DFT results

According to Stillinger-Weber (force field), CdHg5S2Se4 (space group P1) (+1% biaxial strain in the (001) plane, other dimensions held) (remark: without LO-TO splitting) has a highest zone-center phonon frequency of 338 cm-1.
At the GGA-PBEsol level, Mo3N6NbTi2 (space group R3, rhombohedral) (remark: without LO-TO splitting) shows a highest zone-center phonon frequency of 624 cm-1.
At the DFT-LDA level, H6HfK2 (space group P-62m, hexagonal) shows a mean electronic relative permittivity of 3.872, a long-wavelength refractive index (mean over directions) of 1.968 and a birefringence (extraordinary less ordinary index) of 0.177.
According to PET-OMat-S (machine-learned potential), AcKSeTe (space group R3m, rhombohedral) (remark: without LO-TO splitting) has a highest zone-center phonon frequency of 132 cm-1.
According to PBEsol on HSE06 bands with spin–orbit coupling, MgO2Zn (space group P3m1, trigonal) (+2% biaxial strain in the (0001) plane) has an electron mobility at 300 K (mean over directions) of 152.4 cm²/(V s), an electron mobility at 300 K (in the strained plane, on average) of 180.6 cm²/(V s) and an electron mobility at 300 K (normal to the strained plane) of 96.06 cm²/(V s).
At the r2SCAN+SOC level, Ta5W (space group Cmmm) shows a volume of 18 Å³/atom.
According to r²SCAN, NaMg4Sb3 (space group P4/mmm) (at 2 GPa) has a volume of 28 Å³/atom.
At the HSE level, PtRhScZn (space group I-4m2, tetragonal) shows a density of states within about 0.2 eV of the Fermi level of 0.301 states/eV per atom and a mean Fermi velocity of 4.937 10⁵ m/s.
At the r2SCAN+rVV10 level, AsB4N3 (space group P-43m, cubic) shows a calculated band gap of 1.0 eV.
At the GW (G0W0@r2SCAN) level, YScAl2N4 (space group P2/m) (+1.2% biaxial strain in the (001) plane) shows a calculated band gap of 1.6 eV.
At the r²SCAN level, Ir2ZnZr (space group P4/mmm, tetragonal) (+1.5% biaxial strain in the (110) plane) shows a lowest optical phonon at the zone centre (negative if imaginary) of 112.0 cm⁻¹.
At the r²SCAN level, Al2GaInSb4 (space group P-4m2, tetragonal) shows a density of 4.904 g/cm³, a mean distance to the nearest neighbour of 2.695 Å, a lattice constant a of 4.435 Å, a lattice constant c of 12.49 Å and a mean distance from the Sb site to its 4 nearest neighbours of 2.713 Å.
At the GGA-PBEsol level, As3Ga7N3Sb (space group R3, rhombohedral) (remark: doubtful: the gap is so narrow that the bands may be inverted) shows a mean electron effective mass of 0.03 m_e.
At the GGA-PBEsol level, BaMgN12 (space group F222, orthorhombic) shows a mean electron effective mass of 0.78 m_e.
At the RPA@r2SCAN level, GeS4Se4Si3 (space group P1, triclinic) shows a formation energy of -0.6 eV/atom.
According to r²SCAN, IrLaPdTi2 (space group I4mm, tetragonal) has a lowest optical phonon at the zone centre (negative if imaginary) of 93.96 cm⁻¹.